Calculated properties

Compound; Symmetry; Case; Functional; Remark; Result; observed
Ag2ZnSnS4; I-42m; Hg substituting for Ag, 1 in 8; LAK; doubtful: it includes the strain energy of another functional's geometry; substitution energy 1.60 eV; -
magnetite (Fe3O4); Fd-3m; -; r2SCAN+rVV10; -; "density of states within about 0.4 eV of the Fermi level 0.472 states/eV per atom; spin polarisation near the Fermi level -99.89 %; largest spin moment on one atom 3.962 μB"; ordered moment 4 μB (powder, for Fe, 298 K, A (tetrahedral) site, room temperature uncertain)
Pb4SSe3; Imm2; Pb-site Ga (Ga_Pb) (site 2 of 3), sublattice concentration 1/16; optB88-vdW; doubtful: it includes the strain energy of another functional's geometry; substitution energy 0.93 eV; -
(11-20) TaCrB4 surface; P6/mmm; thickness t = 6.1 Å; PBEsol; -; "mean distance to the nearest neighbour 1.918 Å; distance between the film's outermost nuclei 4.573 Å; shortest distance between two atoms 1.727 Å"; -
Sr2Ca2SiGe; Imma; -; HSE06; doubtful: it includes the strain energy of another functional's geometry; energy of mixing from SrCaGe and SrCaSi in the P4/nmm structure 0.030 meV/atom; -
InAl3B2P6; P1; -; r2SCAN+rVV10; -; "calculated widest gap near the Fermi level 0.765 eV; calculated gap between filled and empty levels 0.765 eV"; -
(110) VRuRhZn surface; F-43m; thickness t = 4.2 Å; HISS+SOC; doubtful: it includes the strain energy of another functional's geometry; surface energy 2.57 J/m2; -
(001) Co5Ni2 surface; C2/m; thickness t = 10.8 Å; HSE06; -; "density of states within about 0.2 eV of the Fermi level 0.353 states/eV per atom; spin polarisation near the Fermi level -37.64 %; largest spin moment on one atom 2.137 μB"; -
ZrPt5As; P4/mmm; As-site Sn (Sn_As), sublattice concentration 1/4; PBEsol; -; density of states within about 0.4 eV of the Fermi level 0.410 states/eV per atom; -
hexagonal Sb2Te; -; Sb-site Nb (Nb_Sb) (site 3 of 3), sublattice concentration 1/24; r2SCAN+rVV10; -; substitution energy 2.14 eV; -
(101) Ti3Nb2Ru5 surface; P4/mmm; thickness t = 6.0 Å; HSE06; doubtful: it includes the strain energy of another functional's geometry; surface energy 3.03 J/m2; -
(110) HfTaW2Si2 surface; Fmm2; thickness t = 6.5 Å; r²SCAN; -; work function 4.12 eV; -
(10-11) Mn2ZnO6 surface; P-31m; thickness t = 11.9 Å; PBEsol; -; work function 6.41 eV; -
Ni3GeSi2; P21/m; (100) surface, 11.4 Å film; PBEsol; -; calculated band gap 0.00 eV; -
Ca3W2N6; -; slab model of the (101) surface, around 8 Å in thickness, indices relative to the ordered structure's axes, outermost N exchanged for As; PBEsol; -; electron affinity 4.31 eV; -
Ba2LuTaO6; Fm-3m; W substituting for Ta, 1 in 4; PBEsol; doubtful; substitution energy 3.26 eV; -